Calculated properties

[PET-OMat-S (machine-learned potential)] MgFePd6 (space group P4/mmm): VRH shear modulus G = 49.47 GPa, E_VRH = 132.4 GPa, elastic modulus C11 = 170.5 GPa, elastic modulus C12 = 119.3 GPa, elastic modulus C13 = 119.1 GPa, elastic modulus C33 = 171.3 GPa
[DFT (r2SCAN)] Cd4SeSTe2 (space group I-4): mh* (harmonic average over directions) = 0.256 m_0
[SG4] Ca8Mg5Zn (space group Cmmm): DOS near EF (about ±0.4 eV) = 0.810 states/eV per atom
[HSE03] Ba2AuCuAs2 (space group P-6m2): DOS near EF (about ±0.2 eV) = 0.042 states/eV per atom
[DFT (r2SCAN)] MnRuPt6 (space group Fm-3m) (remark: doubtful: it includes the strain energy of another functional's geometry): E_form = -0.26 eV per atom
[DFT (r2SCAN)] Pb4GaTaO8 (space group Cmmm), under 2 GPa: atomic volume = 14.2 Å³/atom
[hybrid DFT (HSE06)] WSBr2I2 (space group P1): calculated band gap Eg = 1.38 eV
[BEEF-vdW] Mo2W2PdPt7 (space group Pmm2), -1.5% isotropic strain within the (001) plane: DOS near EF (about ±0.4 eV) = 0.567 states/eV per atom
[hybrid DFT (HSE06)] Ba4Pd4Li3AuZn4 (space group R3m): calculated band gap Eg = 0.00 eV
[DFT-PBEsol] TiHfCN (space group R3m): DOS near EF (about ±0.2 eV) = 0.298 states/eV per atom, mean Fermi speed = 6.661 10⁵ m/s
[vdW-DF-cx] Cd4Se3Te (space group Cm), +2.4% biaxial strain in the (100) plane, other dimensions held: effective mass of electrons = 0.05 m_0
[SevenNet-0 (machine-learned potential)] Ga5N4P (space group I-4m2), +1% isotropic strain within the (001) plane: E(ε) − E(0) = 1.283 meV per atom, mean in-plane stress σ∥ (positive = tensile) = 1.519 GPa
[DFT-PBEsol] Ir4In3Pb3 (space group P2/m): calculated band gap Eg = 0.00 eV
[rVV10] C6Cl4S6Ru2 (space group C2/m), under 2 GPa: atomic volume = 23.1 Å³/atom
[TM] Mg4BC (space group P-3m1), ordered, space group P-3m1, 100% unlike pairs: E_form = 0.06 eV per atom
[DFT-PBEsol] Mg2GaAl3O8 (space group R3m), +1.2% isotropic strain within the (10-10) plane: mh* (harmonic average over directions) = 1.595 m_0, E(ε) − E(0) = 2.886 meV per atom, mean in-plane stress σ∥ (positive = tensile) = 4.240 GPa
[ωB97X] C4H7BrINS2 (space group Cc): calculated minimum direct energy gap = 8.357 eV
[r2SCAN+rVV10] GeSi2C2 (space group R3m), lattice parameters set to SnSi2C2 values: mean nearest-neighbor separation = 1.927 angstrom, mean first-shell distance at the Ge site = 1.986 angstrom
[DFT-PBEsol] VSe (space group Cmcm), +3% axial strain along [010] at fixed cross-section: total magnetic moment per atom = 0.00 μB/atom
[r2SCAN+rVV10] CSe2 (space group Pbcn): E_form = 0.69 eV per atom
[DFT (r2SCAN)] Ru2As2TeSe (space group P-1), lattice parameters set to Fe2As2TeSe values (remark: doubtful): mh* (harmonic average over directions) = 0.495 m_0
[DFT-PBEsol] MnZnGa4O8 (space group F-43m), -2% isotropic strain within the (111) plane: total magnetic moment per atom = 0.36 μB/atom
[TM] C7H8N4S (space group P2_1), under 1 GPa: calculated minimum direct energy gap = 2.789 eV
[DFT-PBEsol] Hg2TlAlCl4 (space group Cm): E_form = -1.00 eV per atom
[r2SCAN+rVV10] C10H10FeN4O10 (space group P-1), under 3 GPa: total magnetic moment per atom = 0.11 μB/atom
[HSE12s] RuPtPdCu (space group F-43m), on the lattice of FePtPdCu: calculated band gap Eg = 0.00 eV
[PET-OMat-S (machine-learned potential)] Ta4V3CrFe4 (space group P2/m): lowest Γ-point phonon frequency excluding acoustic modes (imaginary reported as negative) = 84.97 cm^-1
[DFT-PBEsol] Mg5FeS6 (space group C2/m): atomic volume = 17.0 Å³/atom
[DFT (LDA)] Zr3HfO8 (space group Pmm2), +3% shear deformation between [100] and [010]: calculated minimum direct energy gap = 4.003 eV
[DFT-PBEsol] CuGaSTe (space group Cc) (remark: without LO-TO splitting): highest optical phonon frequency at Γ = 322 cm^-1
[r2SCAN+D3(BJ)] Ga5Al3Te3Se5 (space group P3m1): mh* (harmonic average over directions) = 0.300 m_0
[DFT-PBEsol] SrCa2Cu9 (space group R-3m), -3% biaxial strain parallel to (0001), zero out-of-plane strain: DOS near EF (about ±0.4 eV) = 0.444 states/eV per atom, E(ε) − E(0) = 17.85 meV per atom, mean in-plane stress σ∥ (positive = tensile) = -5.879 GPa